First-principles data

Formula, Symmetry, Theory, Least direct gap within one spin by G0W0 from HSE06 [eV], Splitting of the conduction edge between the spins by G0W0 from HSE06 [eV], Band gap by G0W0 from HSE06 [eV], Splitting of the valence edge between the spins by G0W0 from HSE06 [eV]
MnHgCu3SbO6, #1, G₀W₀@HSE06, 2.05, 0.00, 1.88, 0.00
NiGeO3, #148, G₀W₀@HSE06, 5.66, 0.00, 5.59, 0.00
FeVB2O6, #155, G₀W₀@HSE06, 3.25, 0.00, 3.25, 0.00